First-principles data

We ran r²SCAN with independent particles and HSE06's gap, at 589 nm on LuBiO3 (space group R3c) and found that its double refraction at 589 nm (if that is longer than the direct-gap wavelength) is 0.018 and its n at 589 nm (for ħω < direct E_g) is 2.21.

We ran r²SCAN+rVV10 with independent particles and HSE06's gap, at 589 nm on K2AgIrBr6 (space group P-3m1, trigonal) and found that its double refraction at 589 nm (if that is longer than the direct-gap wavelength) is 0.020 and its n at 589 nm (for ħω < direct E_g) is 1.99.

We ran r²SCAN+rVV10 with independent particles and HSE06's gap, at 589 nm on Li2BeSiS4 (space group Pc) and found that its double refraction at 589 nm (if that is longer than the direct-gap wavelength) is 0.016 and its n at 589 nm (for ħω < direct E_g) is 2.17.

We ran r²SCAN with independent particles and HSE06's gap, at 589 nm on Ga2Se5 (space group C2/m, monoclinic) and found that its double refraction at 589 nm (if that is longer than the direct-gap wavelength) is 1.704 and its n at 589 nm (for ħω < direct E_g) is 3.89.

When Ba2Lu2O5 (space group Ima2, orthorhombic) is calculated with r²SCAN with independent particles and HSE06's gap, at 589 nm, the double refraction at 589 nm (if that is longer than the direct-gap wavelength) is 0.017 and the n at 589 nm (for ħω < direct E_g) is 1.93.

We ran r²SCAN with independent particles and HSE06's gap, at 589 nm on Ga2Al4O9 (space group P-3c1, trigonal) and found that its double refraction at 589 nm (if that is longer than the direct-gap wavelength) is 0.018 and its n at 589 nm (for ħω < direct E_g) is 1.79.

When Sc2O3 (scandium oxide) (space group R-3c, rhombohedral) is calculated with r²SCAN with independent particles and HSE06's gap, at 589 nm, the double refraction at 589 nm (if that is longer than the direct-gap wavelength) is 0.068 and the n at 589 nm (for ħω < direct E_g) is 2.03.

We ran r²SCAN with independent particles and HSE06's gap, at 589 nm on ordered Ga0.5Al0.5N (space group Pmc2_1, orthorhombic) and found that its double refraction at 589 nm (if that is longer than the direct-gap wavelength) is 0.034 and its n at 589 nm (for ħω < direct E_g) is 2.15.

We ran r²SCAN+rVV10 with independent particles and HSE06's gap, at 589 nm on SiTeS (space group P21/c) and found that its double refraction at 589 nm (if that is longer than the direct-gap wavelength) is 0.360 and its n at 589 nm (for ħω < direct E_g) is 2.66.

When TiGeO4 (space group Cmmm, orthorhombic) is calculated with r²SCAN with independent particles and HSE06's gap, at 589 nm, the double refraction at 589 nm (if that is longer than the direct-gap wavelength) is 0.168 and the n at 589 nm (for ħω < direct E_g) is 2.27.

When Cu2MgSiSe3S (space group Cm, monoclinic) is calculated with r²SCAN with independent particles and HSE06's gap, at 589 nm, the double refraction at 589 nm (if that is longer than the direct-gap wavelength) is 0.130 and the n at 589 nm (for ħω < direct E_g) is 2.74.

When pyrochlore yttrium pyrogermanate (space group Fd-3m, cubic) is calculated with r²SCAN with independent particles and HSE06's gap, at 589 nm, the double refraction at 589 nm (if that is longer than the direct-gap wavelength) is 0.000 and the n at 589 nm (for ħω < direct E_g) is 1.98.

When stranskiite (CuZn2(AsO4)2) is calculated with r²SCAN+U with independent particles and r²SCAN+U's gap, at 589 nm, the double refraction at 589 nm (if that is longer than the direct-gap wavelength) is 0.191 and the n at 589 nm (for ħω < direct E_g) is 2.02.

When Cs2NiO2 (space group I4/mmm) is calculated with r²SCAN+U with independent particles and r²SCAN+U's gap, at 589 nm, the double refraction at 589 nm (if that is longer than the direct-gap wavelength) is 0.433 and the n at 589 nm (for ħω < direct E_g) is 1.98.

We ran r²SCAN+rVV10 with independent particles and HSE06's gap, at 589 nm on ordered MgTe0.5Se0.5 (space group P-4m2, tetragonal) and found that its double refraction at 589 nm (if that is longer than the direct-gap wavelength) is 0.023 and its n at 589 nm (for ħω < direct E_g) is 2.30.

When orthorhombic lanthanum scandate is calculated with r²SCAN with independent particles and HSE06's gap, at 589 nm, the double refraction at 589 nm (if that is longer than the direct-gap wavelength) is 0.037 and the n at 589 nm (for ħω < direct E_g) is 2.08.

When MoSi2-type OsAl2 is calculated with r²SCAN with independent particles and HSE06's gap, at 589 nm, the double refraction at 589 nm (if that is longer than the direct-gap wavelength) is 0.162 and the n at 589 nm (for ħω < direct E_g) is 4.10.

When Al2MoO6 (space group P4_2/mnm, tetragonal) is calculated with r²SCAN with independent particles and G0W0's gap, at 589 nm, the double refraction at 589 nm (if that is longer than the direct-gap wavelength) is 0.145 and the n at 589 nm (for ħω < direct E_g) is 2.39.

When RaTiO3 (space group Amm2) is calculated with r²SCAN with independent particles and HSE06's gap, at 589 nm, the double refraction at 589 nm (if that is longer than the direct-gap wavelength) is 0.110 and the n at 589 nm (for ħω < direct E_g) is 2.22.

We ran r²SCAN with independent particles and HSE06's gap, at 589 nm on cubic perovskite potassium tantalate and found that its double refraction at 589 nm (if that is longer than the direct-gap wavelength) is 0.000 and its n at 589 nm (for ħω < direct E_g) is 2.18.

We ran r²SCAN+rVV10 with independent particles and HSE06's gap, at 589 nm on pyrochlore Mn2In2O7 and found that its double refraction at 589 nm (if that is longer than the direct-gap wavelength) is 0.000 and its n at 589 nm (for ħω < direct E_g) is 2.59.

When ordered Mg0.2Cd0.8Te (space group I-4, tetragonal) is calculated with r²SCAN with independent particles and G0W0's gap, at 589 nm, the double refraction at 589 nm (if that is longer than the direct-gap wavelength) is 0.001 and the n at 589 nm (for ħω < direct E_g) is 2.78.

We ran r²SCAN+U with independent particles and r²SCAN+U's gap, at 589 nm on murdochite-type Ni6MnO8 (space group Fm-3m, cubic) and found that its double refraction at 589 nm (if that is longer than the direct-gap wavelength) is 0.017 and its n at 589 nm (for ħω < direct E_g) is 2.51.

When Y3Ge6N11 (space group P4bm, tetragonal) is calculated with r²SCAN with independent particles and HSE06's gap, at 589 nm, the double refraction at 589 nm (if that is longer than the direct-gap wavelength) is 0.016 and the n at 589 nm (for ħω < direct E_g) is 2.30.